{"formula": "monoclinic ZrO2", "sg": "P21/c", "case": "Cl on O's site next to Ga on Zr's site, charge -1, spin 1/2, on the O site with 3 Zr at a mean 2.09 Å, about C1 symmetry, nucleus: O with 4 Zr at 2.12 to 2.30 Å, 2.12 Å from the atom with the most spin", "xc": "r2SCAN on HSE06 geometries", "remark": "this charge is never the stable one", "net spin on the atom (in its Voronoi cell) [electrons]": 0.068}
{"formula": "Hf1 O2", "sg": "Pca21, #29", "case": "(F_O–Al_Hf) defect complex, charge -1, spin 1/2, on the O site with 3 Hf at a mean 2.10 Å, about C1 symmetry, nucleus: Hf with 7 O at 2.04 to 2.27 Å, 5.94 Å from the atom with the most spin", "xc": "DD-PBE0 on HSE06 geometries", "remark": "this charge is never the stable one; the electron may be partly the host's own", "net spin on the atom (in its Voronoi cell) [electrons]": 0.004}
{"formula": "4H-SiC", "sg": "P63mc", "case": "Be on Si's site next to Mg on Si's site, 4H polytype, charge -1, spin 1/2, on the hexagonal site of Si and the hexagonal site of Si, about C1 symmetry, nucleus: C with 3 Si at 1.85 to 1.87 Å and 1 Mg at 2.17 Å, with the most spin", "xc": "r2SCAN on HSE06 geometries", "remark": "may be spin-contaminated", "net spin on the atom (in its Voronoi cell) [electrons]": 0.478}
{"formula": "Si", "case": "(N_i–Bi_Si) defect complex, charge +1, spin 1/2, about Cs symmetry, nucleus: Si with 1 N at 1.76 Å and 3 Si at 2.33 to 2.41 Å, 3.08 Å from the atom with the most spin", "xc": "DD-PBE0 on HSE06 geometries", "remark": "sensitive to the k-mesh", "net spin on the atom (in its Voronoi cell) [electrons]": 0.024}